Calculated properties

Calculations on ordered Ba₀.₅Sr₀.₅ in Pm3̄m, #221 with MS-PBEl yield a N(E) within ~0.2 eV of E_F of 1.607 states/eV per atom and an average v_F of 2.419 10⁵ m/s.
With r2SCAN+SOC, we obtain for MoRh₂Zn in P4/mmm, #123 a formation energy from the elements of -0.34 eV per atom.
Calculations on ordered Ga₀.₅Al₀.₅N in R3̄m, #166 (+2.4% uniaxial strain along [11-20]) with HSE06 hybrid DFT yield a calculated bandgap of 3.31 eV.
With r2SCAN+rVV10, we obtain for Ag₂MnSnSe₄ in I4̄2m, #121 (on the lattice of Ag2CdSnSe4) a maximum site-projected spin moment of 4.457 Bohr magnetons.
With DFT-LDA, we obtain for CdIn₂PbO₆ in R3, #146 (remark: doubtful: the gap is so narrow that the bands may be inverted) a harmonic mean of the directional hole effective masses of 1.913 m_0.
Calculations on BaRh₂Sn in R3̄m, #166 (+0.75% uniaxial strain along [0001]) with HSE06 hybrid DFT yield a minimum optical phonon frequency ω_min at the Γ point (imaginary modes negative) of 56.69 cm⁻¹.
With r2SCAN meta-GGA, we obtain for Sc₄TiVCo₆ in C2/m, #12 (remark: doubtful) a N(E) within ~0.4 eV of E_F of 0.427 states/eV per atom, a spin polarization ratio near the Fermi energy of 48.43 % and a maximum site-projected spin moment of 1.316 Bohr magnetons.
Calculations on K₂SrNi₂S₄ in C2/m, #12 with DFT (PBEsol) yield a N(E) within ~0.4 eV of E_F of 0.733 states/eV per atom, a spin polarization ratio near the Fermi energy of -16.58 % and a maximum site-projected spin moment of 0.693 Bohr magnetons.
With SG4, we obtain for ilmenite-type ZnTiO₃ (+2.4% biaxial strain in the (0001) plane, other dimensions held) a minimum optical phonon frequency ω_min at the Γ point (imaginary modes negative) of 115.7 cm⁻¹, an average high-frequency dielectric constant of 5.917, a direction-averaged n(0) of 2.433 and a n_e − n_o of -0.273.
Calculations on LiNbOsSn in F4̄3m, #216 with r2SCAN meta-GGA yield a unit-cell edge length a of 6.330 Å, a mass per unit volume of 10.70 g/cm3 and an average nearest-neighbor distance ⟨d_NN⟩ of 2.741 Å.
With DFT-LDA, we obtain for B₆P in R3̄m, #166 a cell volume per atom of 8.5 A^3/atom.
With r2SCAN meta-GGA, we obtain for Ca₂FeCo₃Si₂P₂ in C2, #5 a cell volume per atom of 14.3 A^3/atom.
Calculations on LuOs₂Al₂B in P4/mmm, #123 with PET-OMat-S (machine-learned potential) yield a bulk modulus of 160 GPa.
With PBEsol+D3, we obtain for Cu₂CaGeTe₄ in I4̄2m, #121 a cell volume per atom of 28.7 A^3/atom.
With SCAN, we obtain for Rb₂AgIrCl₆ in P3̄m1, #164 a harmonic mean of the directional hole effective masses of 2.095 m_0.
Calculations on Ga₃Sb₂ in P3̄m1, #164 with DFT (PBEsol) yield a N(E) within ~0.2 eV of E_F of 0.360 states/eV per atom, a Drude plasma energy ħω_p averaged over directions of 5.214 eV, an intraband plasma energy for polarisation parallel to the basal plane of 5.240 eV, a free-carrier plasma energy in the c direction of 5.161 eV, a direction-averaged ρλ of 16.83 10⁻¹⁶ Ω m² and a resistivity–mean free path product in the basal plane of 16.36 10⁻¹⁶ Ω m².
With r2SCAN+SOC, we obtain for Ba2N2H in C2/c (+2% biaxial strain in the (001) plane, other dimensions held) a N(E) within ~0.2 eV of E_F of 0.412 states/eV per atom, an energy difference ΔE with respect to the unstrained lattice of 3.146 meV atom⁻¹ and an average of the two in-plane principal stresses (tension taken as positive) of 1.148 GPa.
Calculations on SrCoF₆ in R3̄m, #166 with PET-OMat-S (machine-learned potential) yield a second-order elastic constant C44 of 19.90 GPa, a Poisson's ratio (Hill) of 0.361, an aggregate compressional wave velocity V_P of 4.098 km/s, a polycrystalline transverse sound velocity of 1.913 km/s and a Debye characteristic temperature from elastic data of 274.2 K.
Calculations on Cd4TeSe3 in P-43m with DFT (PBEsol) yield a cell volume per atom of 29.7 A^3/atom.
Calculations on ordered SnS₁.₅Se₀.₅ in P1̄, #2 (+1.6% biaxial strain in the (100) plane, other dimensions held) with rVV10 yield an energy difference ΔE with respect to the unstrained lattice of 5.163 meV atom⁻¹ and an average of the two in-plane principal stresses (tension taken as positive) of 1.995 GPa.
Calculations on MgHfIrIn in F-43m with SCAN yield a N(E) within ~0.2 eV of E_F of 0.383 states/eV per atom and an average v_F of 4.038 10⁵ m/s.
With r2SCAN meta-GGA, we obtain for MgCd₂S₂Te in P3m1, #156 (at 1.5 GPa) a calculated minimum direct band gap of 0.625 eV.
With r2SCAN meta-GGA, we obtain for Ca₃AgGa₂ in P4/mmm, #123 a mass per unit volume of 4.144 g/cm3, an average nearest-neighbor distance ⟨d_NN⟩ of 3.160 Å, a unit-cell edge length a of 3.669 Å, a lattice constant c of 10.94 Å and a mean bond length between the Ga site and its 14 nearest neighbours of 3.369 Å.
Calculations on ordered HgS₀.₂₅Se₀.₂₅Te₀.₅ in P3m1, #156 with DFT-LDA yield a minimum optical phonon frequency ω_min at the Γ point (imaginary modes negative) of 16.42 cm⁻¹.